Simulation summary

A surface Al atom (bonded to 5 O, and to N of the adsorbate; 1.8 Å below the adsorbate-free surface's top heavy atom) beside intact adsorbed NMe3 on amorphous Al2O3 surface with OH at an areal density of 7.2 nm⁻² (coverage 0.90 per nm²) was studied in PBEsol ΔSCF on r²SCAN+rVV10 geometries (remark: one small patch, and a learned potential made the glass; the surface is metastable, as it has a lower form; its calibration, in a metal, may not carry over), where its core-level Al 2p3/2 binding energy (from the vacuum level of the adsorbate-free surface, calibrated to one measured line) equals 79.48 eV.

Within r2SCAN, polar orthorhombic (Pca21) HfO2 with Al on 12.5% of the cation sites and compensating vacancies on 3.12% of the O sites, with the dopants filling adjacent cation planes in turn, normal to the polar phase's b axis (stress-free, Hf28Al4O62 cell) (remark: not checked against measurements) is found to have a Hill bulk modulus of 194 GPa and a Hill shear modulus of 99 GPa.

Within RPBE at r²SCAN's lattice, vanadium (V, which isn't a vacancy) on Si's site next to interstitial C in 4H-SiC [P63mc] (4H polytype, charge -1, C3v symmetry) is found to have a bond length C-C (at the defect) of 1.389 Å.

A surface Ti atom (bonded to 8 Si, and to F of the adsorbate; level with the adsorbate-free surface's top heavy atom) beside intact adsorbed CHF3 on bare, unpassivated (001) surface of the C54 polymorph of TiSi2 (coverage 0.64 per nm²) was studied in r²SCAN on r²SCAN+rVV10 geometries (remark: the thin slab distorts; the surface is metastable, as it has a lower form), where its Bader charge of Ti (ground state) equals 1.28 e and its Bader charge of Ti (with the core hole, counting its charge) equals 0.88 e.

Within RPBE ΔSCF on r²SCAN+rVV10 geometries, a surface Al atom (bonded to 6 Ru and 4 Al, and to Cl and Si of the adsorbate; level with the adsorbate-free surface's top heavy atom) beside reacted SiCl2 (split into ClSi (on Al and Ru) and Cl (on Al and Ru)) on clean (110) surface of RuAl (coverage 1.00 per nm²) (remark: its lab check passed, but had no case like this; other products may be lower) is found to have a core-level Al 2p3/2 binding-energy shift (relative to the substrate's own line) of 0.95 eV.

A Zn atom (bonded to 4 O at 1.91 to 2.05 Å) in a-In–Ga–Zn–O with cation ratio In:Ga:Zn = 1:1:2 (defect-free, quenched sample 5) was studied in HSE06 on r²SCAN geometries (remark: such values missed their lab check; a learned potential made the glass; the sign means little, as η is near 1), where its quadrupole coupling C_Q of ⁶⁷Zn equals -10.7 MHz.

Within RPBE ΔSCF on r²SCAN+rVV10 geometries, a Br atom (bonded to Si and Co of the surface) of reacted HBr (split into Br (on Co and Si) and H (on Co)) on bare CoSi2(111), ending in a Si-Co-Si trilayer (coverage 0.91 per nm²) (remark: not checked against measurements; other products may be lower) is found to have a core-level Br 3d5/2 binding-energy shift (relative to Br bonded to H in gaseous HBr, after adding the adsorbate-free surface's work function) of -3.26 eV.

Within r²SCAN+rVV10, polar orthorhombic (Pca21) HfO2 with Sr on 3.12% of the cation sites and compensating vacancies on 1.56% of the O sites ((001) film at -3% biaxial strain, one quasi-random Hf31SrO63 cell, single domain, axis 1 the long one and 3 along the polarization as counted from fluorite) (remark: functionals disagree widely) is found to have a clamped-ion piezoelectric constant e33 of 0.63 C/m² and an internal-strain part of the piezoelectric constant e33 of -1.25 C/m².

Within HSE06 on r²SCAN+rVV10 geometries, non-polar orthorhombic (Pbcn) Hf0.5Zr0.5O2 with Ga on 3.12% of the cation sites and Ta on 3.12% of the cation sites (stress-free, one quasi-random Hf15Zr15GaTaO64 cell) (remark: not checked against measurements) is found to have a highest filled level relative to the polar Pca21 phase's (aligned at the anions) of -0.35 eV and a lowest empty level relative to the polar Pca21 phase's (aligned at the anions) of 0.18 eV.

Within transition-state theory on r²SCAN+rVV10, the reaction B-N + H2O → B-OH + H-N of one molecule with one B-N bond in H-containing amorphous SiBCN (8 at.% H, simulated as Si28B24N54C8H10) (at one 1.45 Å bond picked for a low transition state, with the attacked B bonded to 3 N, and the leaving N to 1 H and 2 B at angles of 104° and 118° to the bond) (remark: not checked against measurements; the glass is a bond-switching model; other bonds change too; this glass's gap and easiest reactions may be those of defects; the attacked bond doesn't fully break; no tunnelling or back reaction) is found to have a log10 of the rate per bond in s⁻¹ (in equilibrium with the gas at 1 bar, 400 °C) of 6.9 and a log10 of the rate per bond in s⁻¹ (in equilibrium with the gas at 1 bar, 900 °C) of 6.1.

Within harmonic transition-state theory on rev-vdW-DF2, the decomposition of chemisorbed or physisorbed CH3CHCH2N(CH3)CH3 to surface-bound CH3CHCHN(CH3)CH3 and H on Ni/Si-terminated NiSi(111) (remark: this method missed its lab check on barriers; the barrier may be too low, as DFT didn't follow the whole path) is found to have a log10 of the forward rate constant in s⁻¹ (200 °C) of 2.4, a log10 of the forward rate constant in s⁻¹ (300 °C) of 4.5, a log10 of the forward rate constant in s⁻¹ (400 °C) of 6.1 and a log10 of the backward rate constant in s⁻¹ (300 °C, per site at unit coverages) of 3.0.

AlCl2I on the Al-terminated (001) surface of θ-phase CuAl2 was studied in detailed balance with unit sticking on rev-vdW-DF2 (remark: this method missed its lab check on binding energies), where its log10 of the desorption rate constant in s⁻¹ (200 °C) equals -3.5, its log10 of the desorption rate constant in s⁻¹ (300 °C) equals 0.0 and its log10 of the desorption rate constant in s⁻¹ (400 °C) equals 2.4.

Within r²SCAN + transition-state theory with a kT/h prefactor, host O atom near the interface of a-HfO2 on a-In2O3 (4.2 Å into the amorphous In2O3 from interface 2, total charge +1, reaction: O-H → H on another O, sought towards the channel's middle) (remark: one path at one site in one model; an end point may not be fully relaxed; may include a change elsewhere in the stack; the path dips below its end; not checked against measurements) is found to have a log10 of the zero-point-corrected reverse rate per second (at 125 °C) of 7.1 and a log10 of the zero-point-corrected reverse rate per second (at 400 °C) of 9.7.

A C atom (in C11H24N3Zr; bonded to 3 H and N; one of 6 alike) of reacted ZrCp(NMe2)3 (turned into C11H24N3Zr (with H from the slab, on O)) on silanol-terminated SiO2 (α-cristobalite, (101) face) with 4.9 single ≡Si–OH sites per nm² (coverage 0.61 per nm²) was studied in r²SCAN+rVV10 (remark: other products may be lower), where its bond length C-H equals 1.09 Å, its bond length C-N equals 1.48 Å and its height above the adsorbate-free surface's top heavy atom equals 1.0 Å.

the second transition state in the aqueous cleavage of the Si-O bond of Si(OSiH3)(OH)F-OSiH3 (a cluster model of SiO2) by HF (3 further explicit waters, etchant at 1 mol/L, associative path; at this point: H transfer) was studied in B3LYP-D4/C-PCM, where its Si-O distance (bond to the leaving group) equals 1.816 Å and its magnitude of the imaginary frequency equals 503 cm-1.

Within optB88-vdW//rev-vdW-DF2, the Ru(0001)-mediated conversion of the BOC(CH3)(CHC(CH3)(O)) adsorbate to acetylacetonate and B adspecies (acac: acetylacetonate) (remark: the same calculation in rev-vdW-DF2 missed its lab check) is found to have an activation barrier from the adsorbed reactant of 1.25 eV.